Computed values

Cs₅CuO₂Te (space group P4/mmm, #123) | TPSSh | calculated VBM–CBM gap: 1.75 eV
Ga₂Al₃N₅ (space group I4/mmm, #139), under an applied pressure of 6 GPa | GGA-PBEsol | lowest ω_opt(Γ) (< 0 if imaginary): 147.3 cm-1 | isotropic average of the lattice thermal conductivity tensor at room temperature: 29.59 W m⁻¹ K⁻¹ | κph(300 K) perpendicular to the c axis: 32.56 W m⁻¹ K⁻¹ | κl,avg (300 K, no isotope scattering): 29.79 W m⁻¹ K⁻¹
ScInAl₂N₄ (space group P2/m, #10) | GGA-PBEsol | Voigt–Reuss–Hill shear modulus: 149.0 GPa | Hill-averaged Young's modulus: 365.8 GPa | Poisson's ratio (Voigt–Reuss–Hill average): 0.227 | longitudinal wave speed cL in a polycrystal: 8.713 km s⁻¹ | polycrystalline shear wave velocity: 5.176 km s⁻¹
AgBrCl (space group P2₁/m, #11), uniaxial strain ε = +2% along [010] | GFN1-xTB (tight binding) (remark: doubtful: it relaxed to a cell whose proportions differ from the given one's by over 8%; without LO-TO splitting) | highest-frequency Γ mode without LO–TO splitting: 204 cm-1